r2SCAN predicts that Ga impurity at the Sigma 3 (111) symmetric tilt boundary about [1-10] in bcc Mo (most compressed Mo substitutional site, solute coverage 1/0.69 nm⁻²) (remark: this method missed its lab check) has a solute segregation energy, referenced to a substitutional site in bulk Mo (negative values favour segregation) of -0.60 eV.